Computed values

[DFT (r2SCAN)] amorphous InGaZnO4 (cooled at 3 K/ps), Ga atom (neighbours O at 1.82, 1.86, 1.87 and 1.90 Å; nearest metal Zn at 2.98 Å; 4.54 Å from the defect) at an O vacancy (charge +1; the missing O was bonded to 1 Ga and 2 Zn; nearest metals Ga at 1.8 Å, Zn at 2.1 Å, Zn at 2.1 Å, Zn at 3.2 Å and Zn at 3.5 Å) (remark: not checked against measurements; a learned potential made the glass; this method's Ga and In couplings were 30 to 70% too small in two measured radicals; the isotropic part lacks core polarization; this form is never the stable one in HSE06): ⁶⁹Ga isotropic HFC constant = 85.5 MHz, ⁶⁹Ga hyperfine tensor principal component with the smallest absolute value = 82.4 MHz, intermediate-magnitude principal value of the ⁶⁹Ga hyperfine tensor = 82.9 MHz, largest-magnitude principal value of the ⁶⁹Ga hyperfine tensor = 91.0 MHz
[HSE06-D3//r²SCAN+rVV10] O3 on α-quartz SiO2(0001) with 9.7 geminal silanols per nm², undissociated, 0.70 molecules/nm² (remark: the same calculation in r2SCAN+rVV10 missed its lab check): adsorption energy (negative if bound) = -0.13 eV